First-principles data

| compound | symmetry | theory | permittivity at 633 nm (ε1) | permittivity at 633 nm (ε2) |
|---|---|---|---|---|
| Nb₂PtTe₆ | C2/m | r2SCAN+rVV10 | 11 | 12 |
| OSc₂Si₂Sr₂ | I4/mmm | r²SCAN | 5.3 | 10 |
| As₂CaNi₄Sb | P4/mmm | r²SCAN | -1.4 | 12 |
| AgCa₂Zn | Amm2 | r²SCAN | -10 | 8.4 |